{"compound": "As1 Co1 P2", "space_group": "Immm", "method": "DFT-r2SCAN", "calculated VBM–CBM gap [eV]": 0.0}
{"compound": "Fe9Rh3Ir4", "space_group": "Pm-3m", "method": "DFT-r2SCAN", "calculated VBM–CBM gap [eV]": 0.0}
{"compound": "Cr3 O4 Ti1", "space_group": "Cmmm", "method": "r²SCAN+U", "calculated VBM–CBM gap [eV]": 0.6}
{"compound": "P2 S6 Sn2", "space_group": "R3̄", "system": "start: r²SCAN", "method": "GW (G0W0 from r²SCAN)", "calculated VBM–CBM gap [eV]": 2.4}
{"compound": "Cs1 Se5 Ta1", "space_group": "C2", "method": "DFT-HSE06", "calculated VBM–CBM gap [eV]": 0.8}
{"compound": "Ag1 Mn1 O4", "space_group": "Cmcm", "method": "DFT-r2SCAN", "calculated VBM–CBM gap [eV]": 0.4}
{"compound": "As2 Br1 Cl6 K1", "space_group": "Cmcm", "method": "r²SCAN+rVV10", "calculated VBM–CBM gap [eV]": 2.9}
{"compound": "NaLi3(SO4)2", "space_group": "C2", "method": "DFT-HSE06", "calculated VBM–CBM gap [eV]": 7.7}
{"compound": "Cu1 Lu1 Sn1", "space_group": "F4̄3m", "method": "DFT-r2SCAN", "calculated VBM–CBM gap [eV]": 0.0}
{"compound": "Pb3 Se1 Te2", "space_group": "Imm2", "method": "DFT-r2SCAN", "calculated VBM–CBM gap [eV]": 0.9}
{"compound": "Fe4 Ge1 Ti3", "space_group": "I4₁/amd", "method": "DFT-PBE", "calculated VBM–CBM gap [eV]": 0.0}
{"compound": "H4 Mg2 Pt1", "space_group": "I4/mmm", "method": "r²SCANh", "calculated VBM–CBM gap [eV]": 0.0}
{"compound": "Cs1 F2 O2 P1", "space_group": "Pnma", "method": "r²SCAN0", "calculated VBM–CBM gap [eV]": 8.5}
{"compound": "Ag5 Cl9 Hg2", "space_group": "C2/m", "method": "DFT-HSE06", "calculated VBM–CBM gap [eV]": 1.6}
{"compound": "AgBaSeF", "space_group": "P4/nmm", "method": "DFT-HSE06", "calculated VBM–CBM gap [eV]": 2.3}
{"compound": "S4 Sn1 Sr2", "space_group": "Ama2", "method": "DD-r²SCANH with spin-orbit coupling", "calculated VBM–CBM gap [eV]": 4.3}